First-principles data

crystal & symmetry & system & functional & result \\
\hline
TiRuFeAl (110) & F$\bar{4}$3m, cubic & 4.2 Å slab & DFT (PBEsol) & electronic density of states near the Fermi level (within about 0.2 eV) 0.987 states/eV per atom; DOS spin polarization near E$_{F}$ -54.26 %; largest atomic spin magnetic moment 1.768 μ_B \\
Sc$_{2}$SbSe (001) & Pnma, orthorhombic & 6.7 Å slab & DFT (r2SCAN) & mean nearest-neighbour distance 2.582 Å; vertical distance between the film's topmost and bottommost nuclei 5.551 Å; shortest nearest-neighbor distance 2.464 Å \\